Computed values

DFT (LDA) gives 3R-silver aluminate (uniaxially strained by +1.5% along [11-20]) an electron effective mass of 0.51 electron masses. PET-MAD-S 1.6 (machine-learned potential) predicts that Pb5SiC4 [Cm, monoclinic] has a lowest optical phonon at the zone centre (negative if imaginary) of 16.73 cm⁻¹. DFT (LDA) predicts that BaAg2O2 [I41/amd, tetragonal] has an electron effective mass of 0.92 electron masses. DFT (PBEsol) gives CaO [Pm-3m] a hole mass (harmonic mean over directions) of 0.701 m_e. MGGAC gives Al4SeS3 [Cm] (remark: doubtful) an electron effective mass of 0.48 electron masses. DFT (r2SCAN) gives ScTa6Nb2 [P-3m1, trigonal] a volume of 18.6 Å³ per atom. DFT (r2SCAN) predicts that MnGe2O5 [P-1] (remark: not the ground state) has a largest spin moment on one atom of 4.561 μB. PET-OMat-S (machine-learned potential) predicts that Y2Hf3NbRh6 [I4mm] has a formation energy of -0.76 eV per atom.